DFT results

Formula; Case; Functional; Remark; Result
Si; nickel interstitial paired with a substitutional selenium dopant (Ni(i)–Se(Si)), charge 0, atom: Se with 4 Si at 2.48 to 2.65 Å, part of the defect; HSE06 ΔSCF on r2SCAN geometries; "such values missed their lab check, which had only other elements; one k-point can split like atoms by about 0.3 eV; less sure, as charge may have moved towards the hole"; Se 3d core-level shift with respect to Se_Si in the 0 charge state -0.07 eV
HfO2 (amorphous) on WSe2 (monolayer); "Se atom (bonded to 3 W at 2.49 to 2.50 Å; 3.5 Å from the defect's centre; 1.4 Å into the monolayer WSe2 from the other interface) at a Se vacancy (charge 0; 1.6 Å into the monolayer WSe2 from the interface) in a stack"; r2SCAN ΔSCF on HSE06+D3(BJ) geometries; "atoms' shifts narrowly missed their lab check; one small model of the interface"; Se 3d binding energy shift with respect to the same atom without the defect -0.09 eV
ZnSe; hydrogen interstitial (H(i)), charge +1, atom: Se with 1 H at 1.48 Å and 3 Zn at 2.53 Å, 1.5 Å from the defect; HSE06 ΔSCF on r2SCAN geometries; such values missed their lab check, which had only other elements; Se 3d BE shift vs. pristine crystal 1.51 eV